At the PBEsol ΔSCF on r²SCAN+rVV10 geometries level, a surface W atom (bonded to H and 10 W; level with the adsorbate-free surface's top heavy atom; one of 2 alike) beside the adsorbed product of the step EtSH → SEt* + H* (EtSH dissociates at a bond to H) on bare W(110) slab (coverage 0.88 per nm²) (remark: its lab check passed, but had no case like this; the product may have lower forms) shows a core-level W 4f7/2 binding energy (from the Fermi level, calibrated to one measured line) of 31.20 eV and a core-level W 4f7/2 binding-energy shift (relative to the substrate's own line) of -0.20 eV.